{"formula": "NbRuFeIn", "sg": "F-43m", "case": "+3% biaxial strain in the (001) plane, other dimensions held", "xc": "MACE-MPA-0 (machine-learned potential)", "energy relative to the unstrained cell [meV/atom]": 32.15, "mean in-plane stress, positive in tension [GPa]": 9.972}
{"formula": "Rb2LiCrI6", "sg": "P-3m1", "case": "-2.25% biaxial strain in the (0001) plane, other dimensions held", "xc": "MACE-MPA-0 (machine-learned potential)", "energy relative to the unstrained cell [meV/atom]": 3.145, "mean in-plane stress, positive in tension [GPa]": -0.598}
{"formula": "Sn2Si2CGe3", "sg": "Cmm2", "case": "+1.5% shear strain between [001] and [010]", "xc": "PET-OMAD-S (machine-learned potential)", "energy relative to the unstrained cell [meV/atom]": 0.541, "shear stress [GPa]": 0.663}
{"formula": "LaPdSi2", "sg": "Cmcm", "case": "+2.25% biaxial strain in the (001) plane, other dimensions held", "xc": "HISS+SOC", "energy relative to the unstrained cell [meV/atom]": 14.86, "mean in-plane stress, positive in tension [GPa]": 5.169}
{"formula": "ScZn3AlO6", "sg": "R3m", "case": "-0.75% biaxial strain in the (11-20) plane", "xc": "rigid-ion Morse (force field)", "energy relative to the unstrained cell [meV/atom]": 0.953, "mean in-plane stress, positive in tension [GPa]": -1.844}
{"formula": "Co2PtNi", "sg": "P4/mmm", "case": "-0.8% biaxial strain in the (001) plane", "xc": "EAM (force field)", "energy relative to the unstrained cell [meV/atom]": 0.729, "mean in-plane stress, positive in tension [GPa]": -1.277}
{"formula": "InGaS3", "sg": "P6_1", "case": "-1.5% uniaxial strain along [0001]", "xc": "PET-OMat-S (machine-learned potential)", "energy relative to the unstrained cell [meV/atom]": 0.755, "uniaxial stress, positive in tension [GPa]": -0.661}
{"formula": "In7GaP2As6", "sg": "Pmm2", "case": "-1% biaxial strain in the (001) plane", "xc": "PET-OMat-S (machine-learned potential)", "energy relative to the unstrained cell [meV/atom]": 1.332, "mean in-plane stress, positive in tension [GPa]": -0.767}
{"formula": "CdHg2ZnTe4", "sg": "I-4", "case": "+1.6% biaxial strain in the (001) plane", "xc": "r2SCAN", "energy relative to the unstrained cell [meV/atom]": 2.197, "mean in-plane stress, positive in tension [GPa]": 0.680}
{"formula": "La2Pt2SiGe3", "sg": "Amm2", "case": "+3% uniaxial strain along [001]", "xc": "r2SCAN", "remark": "doubtful", "energy relative to the unstrained cell [meV/atom]": 6.360}
{"formula": "Sc6TeSe", "sg": "Amm2", "case": "+3% biaxial strain in the (001) plane, other dimensions held", "xc": "PBEsol", "energy relative to the unstrained cell [meV/atom]": 21.16, "mean in-plane stress, positive in tension [GPa]": 4.770}
{"formula": "MgPbSnTe3", "sg": "P3m1", "case": "+3% uniaxial strain along [0001]", "xc": "PET-OMat-S (machine-learned potential)", "energy relative to the unstrained cell [meV/atom]": 3.480, "uniaxial stress, positive in tension [GPa]": 1.223}
{"formula": "BiNbO4 (bismuth orthoniobate)", "sg": "Cmc2_1", "case": "+2% uniaxial strain along [100], other dimensions held", "xc": "PET-OMat-S (machine-learned potential)", "energy relative to the unstrained cell [meV/atom]": 5.386, "uniaxial stress, positive in tension [GPa]": 5.713}
{"formula": "C6H2F4O2", "sg": "P2_1/c", "case": "+1% biaxial strain in the (010) plane", "xc": "PET-MAD-S 1.6+D3(BJ) (machine-learned potential)", "energy relative to the unstrained cell [meV/atom]": 0.264, "mean in-plane stress, positive in tension [GPa]": 0.343}
{"formula": "Zr2PbP", "sg": "P63/mmc", "case": "-1% biaxial strain in the (10-10) plane", "xc": "r2SCAN", "energy relative to the unstrained cell [meV/atom]": 1.064, "mean in-plane stress, positive in tension [GPa]": -0.920}
{"formula": "B19 VPt", "case": "+3.6% uniaxial strain along [100]", "xc": "MEAM (force field)", "energy relative to the unstrained cell [meV/atom]": 20.01, "uniaxial stress, positive in tension [GPa]": 11.39}